Computed values

r2SCAN meta-GGA gives Bi substituting for Se in PdSe2 (Pa-3) (1 in 16) a density of states within about 0.4 eV of the Fermi energy of 0.542 states/eV per atom.
DFT (PBE) predicts that Baᵢ (q = 0) in ThCr2Si2-type BaRu₂As₂ (I4/mmm, No. 139) (25-atom supercell) has a density of states within about 0.4 eV of the Fermi energy of 0.381 states/eV per atom.